Computed values

Crystal	Space group	Theory	Result
orthorhombic HfRhGe	Pnma	r2SCAN meta-GGA	CIELAB lightness L* 76; colour parameter a* 4; CIELAB b* 4; CIELAB chroma C* 6
MgAu2Al	P4/mmm	r2SCAN meta-GGA	DOS at EF 0.24 per eV per atom